{"formula": "chalcopyrite magnesium silicon arsenide", "xc": "r2SCAN+D3(BJ)-ATM", "cell volume per atom [A^3/atom]": 23.1}
{"formula": "Rb2MgGeTe4", "sg": "I-42m", "xc": "DFT-r2SCAN", "cell volume per atom [A^3/atom]": 35.9}
{"formula": "N₂S₃O₂", "sg": "C2/c, #15", "case": "at 8 GPa", "xc": "DFT (LDA)", "cell volume per atom [A^3/atom]": 12.3}
{"formula": "InAl₄Sb₅", "sg": "I-4m2, #119", "xc": "MACE-MPA-0 (machine-learned potential)", "cell volume per atom [A^3/atom]": 31.0}